Computed values

* BaPt2O5 (space group No. 15): r2SCAN formation enthalpy -1.29 eV/atom